{"compound": "α-cristobalite SiO2(101) with 4.9 single silanols per nm²", "system": "reaction Sn-O-H* + ZrCl4 → Sn-O-ZrCl3* + HCl (next cycle's ligand exchange; following O-H* + SnCl4 → O-SnCl3* + HCl and then O-SnCl3* + H2O → O-SnCl2(OH)* + HCl and then O-SnCl2(OH)* + H2O → O-SnCl(OH)2* + HCl and then O-SnCl(OH)2* + H2O → O-Sn(OH)3* + HCl; the grafted Sn is bonded to one O and one OH of the surface), 1.63 nm² cell", "method": "transition-state theory on r2SCAN+rVV10", "remark": "this method missed its lab check on barriers; a lower path may exist; the products lie above the transition state; the starting surface has a lower form", "log10 of the rate constant of crossing the barrier in s⁻¹ (from the adsorbed state, 100 °C)": 0.5, "log10 of the rate constant of crossing the barrier in s⁻¹ (from the adsorbed state, 200 °C)": 3.2, "log10 of the rate constant of crossing the barrier in s⁻¹ (from the adsorbed state, 300 °C)": 5.0, "log10 of the rate constant of crossing the barrier in s⁻¹ (from the adsorbed state, 400 °C)": 6.3}